Simulation summary

[r2SCAN+rVV10] Pt2Te2Se (R-3m): net spin moment = 0.00 μB per atom